* C11b WSi2 (103)[010] symmetric tilt grain boundary containing interstitial O, one impurity atom per 1.00 nm²: RPBE (remark: not checked against measurements) segregation energy at the most stable site, relative to an interstitial site in bulk WSi2 (negative = favourable) -1.36 eV
* interstitial C at the coincidence interface of tetragonal WSi2(110) with Si-terminated 3C-SiC(111), one solute atom per 0.71 nm², matched at 4:9 surface cells, rotated by 0.2°, SiC strained by -1.7% and -2.5%: r2SCAN (remark: not checked against measurements; an idealized interface, with no sites tried inside the SiC) segregation energy at the most stable site, relative to an interstitial site in bulk WSi2 (negative = favourable) -4.72 eV
* interstitial O at the coincidence interface of tetragonal WSi2(110) with Ti-terminated TiN(111), one solute atom per 0.71 nm², matched at 4:9 surface cells, rotated by 0.2°, TiN strained by 1.2% and 0.4%: RPBE (remark: not checked against measurements; an idealized interface, with no sites tried inside the TiN) segregation energy at the most stable site, relative to an interstitial site in bulk WSi2 (negative = favourable) -3.67 eV